Simulation summary

Q: What does transition-state theory on rev-vdW-DF2//r2SCAN+rVV10 give for the reaction [C5H8N2]H* + RuO4 → [C5H8N2]ORuO2(OH)* at a full inhibitor layer of 1,3-dimethylimidazol-2-ylidene (bound by IMe + H* → C5H9N2*; 0.7 per nm²) on amorphous SiO2 with 4.1 OH/nm² (cell footprint 1.45 nm², gas pressure set to 10 Pa) (remark: not checked against measurements; one patch of a glass that a learned potential made; the slab has a lower form; with estimated vibrations)?
A: The Arrhenius activation energy Ea with the adsorbed state as initial state, T = 250 °C is 1.01 eV, the log10 of the rate constant from the adsorbed state in s⁻¹ at 250 °C is 1.8, the log10(k_−1/s⁻¹) for the reverse step at 250 °C is -6.4 and the log10 of the reaction probability at 250 °C is -9.6.